Q: What does r2SCAN give for Sc₂In₃AlN₆ [C2/m]?
A: The formation energy is -0.84 eV per atom.

Q: What does PBEsol give for MgAu2ZnSn [P3m1]?
A: The formation energy is -0.30 eV per atom.

Q: What does HSE06 give for LiAlCl₄ (lithium aluminum chloride) [I4̄]?
A: The formation energy is -1.79 eV per atom.

Q: What does r2SCAN give for LiO (dilithium peroxide) [P6̄2m] (+3% uniaxial strain parallel to [11̄00])?
A: The energy relative to the unstrained cell is 3.317 meV/atom and the uniaxial stress, positive in tension is 4.952 GPa.

Task: estimate the r2SCAN result for Al₇P₂N₃Sb₂ [R3m] (remark: without LO-TO splitting).
Answer: highest zone-center phonon 789 cm⁻¹

Q: What does PBEsol give for MgSc₃Ru₂ [P4/mmm]?
A: The formation energy is -0.44 eV per atom.

Q: What does MS-PBEl give for TiO (titanium(II) oxide) [P6̄m2]?
A: The density of states within about 0.2 eV of the Fermi level is 0.030 states/eV per atom.

Task: estimate the HSE03 result for CaSc₂ZrO₆ [R3] (5 GPa).
Answer: calculated smallest direct gap 5.985 eV